Simulation summary

SevenNet-l3i5 (machine-learned potential) gives Sc8Al3InSe4 (#166) (remark: doubtful: the cell and its end members may not have kept one structure) a ΔE_mix vs. R-3m Sc2InSe and R-3m Sc2AlSe of -1.472 meV per atom.

SevenNet-l3i5 (machine-learned potential) gives Sc8AlIn3Se4 (R-3m) (remark: doubtful: the cell and its end members may not have kept one structure) a ΔE_mix vs. R-3m Sc2InSe and R-3m Sc2AlSe of -0.952 meV per atom.